formula; symmetry; theory; remark; energy relative to the composition-weighted average of Ag2SiS3 and Ag2GeS3 in their P21/c forms [meV atom⁻¹]
Ag4SiGeS6; P21; DFT (r2SCAN); doubtful: the cell and its end members may not have kept one structure; 1.060
ordered Ag2Si0.25Ge0.75S3; P1, triclinic; DFT (r2SCAN); doubtful: the cell and its end members may not have kept one structure; 0.568